According to r2SCAN, monoclinic SrP2 (P21/c) has a mean mass of the heavier carrier of 0.89 mₑ.
According to LDA, hexagonal Nb3AlB5 (P-62m) has a formation energy of -0.47 eV/atom.